{"compound": "zinc-blende InP", "space_group": "F-43m", "system": "Cd on In's site next to Si on In's site, charge 0, Cs symmetry", "method": "HSE06 at r²SCAN's lattice", "remark": "further local modes may be missing", "mean bond length d_Si–P from the defect Si to its 4 nearest P atoms (64-atom host supercell, 1×1×1 k-mesh) [angstrom]": 2.312}